r2SCAN meta-GGA gives BaPtAl2 in R-3m an average Bader volume of Ba of 31.0 Å³, an average Bader volume of Pt of 42.4 Å³ and an average Bader volume of Al of 13.3 Å³.
r2SCAN+rVV10 predicts that LiSc2Te3 in Immm has an average Bader volume of Li of 4.0 Å³, an average Bader volume of Sc of 12.2 Å³ and an average Bader volume of Te of 40.9 Å³.
r2SCAN+rVV10 predicts that monoclinic TiInAgTe<sub>3</sub> in P2<sub>1</sub>/m has an average Bader volume of Ag of 19.8 Å³, an average Bader volume of In of 27.1 Å³, an average Bader volume of Ti of 11.3 Å³ and an average Bader volume of Te of 34.9 Å³.
r2SCAN+U gives trigonal NpCaNaBr<sub>6</sub> in P-31c an average Bader volume of Na of 10.6 Å³, an average Bader volume of Ca of 13.8 Å³, an average Bader volume of Np of 22.3 Å³ and an average Bader volume of Br of 42.9 Å³.
r2SCAN meta-GGA gives orthorhombic Nb<sub>3</sub>Ag<sub>2</sub>AsS<sub>6</sub> in Amm2 an average Bader volume of Ag of 21.8 Å³, an average Bader volume of Nb of 12.8 Å³, an average Bader volume of As of 25.2 Å³ and an average Bader volume of S of 20.6 Å³.
r2SCAN+rVV10 predicts that monoclinic NH<sub>4</sub>HS<sub>2</sub>O<sub>7</sub> in P2<sub>1</sub>/c has an average Bader volume of N of 14.6 Å³, an average Bader volume of H of 2.3 Å³, an average Bader volume of S of 3.8 Å³ and an average Bader volume of O of 16.8 Å³.
r2SCAN meta-GGA predicts that In13Sn3 in Amm2 has an average Bader volume of In of 26.3 Å³ and an average Bader volume of Sn of 28.7 Å³.
r2SCAN meta-GGA gives CaSi2 in I41/amd an average Bader volume of Ca of 13.9 Å³ and an average Bader volume of Si of 23.8 Å³.